Calculated properties

ωB97X-D3(BJ) gives the gas-phase reaction CoCp2 + C6H5OH → Co(OC6H5)Cp + CpH (second reactant: a molecular model of a phenolic hydroxyl; surface modeled: an oxidised carbon mask, or a resist) (remark: a ground state's spin is unsure) an interatomic distance R(Co-O) of the newly created bond in the first product of 1.79 Å, a Co–O Mayer bond order in the first product (new bond) of 0.86 and a q_Hirshfeld(Co) in product 1 of 0.40 e.